crystal & symmetry & case & functional & remark & result \\
\hline
CoNiSi4 & R-3m & neutral Si-on-Ni antisite, 24-atom cell, from the pure elements & GGA-PBEsol & - & formation energy 3.13 eV \\
Mo1 Se1 Te1 & - & 2D form & PBE+SOC & doubtful & ionization potential 4.67 eV \\
orthorhombic magnesium silicon nitride & Pna2_1 & (010) face, d_slab = 13.0 Å & GGA-PBE & - & electron affinity 2.51 eV \\
CsI & - & (110) film, about 10 Å thick, with K for the outermost Cs & GGA-PBEsol & - & ionization potential 5.23 eV \\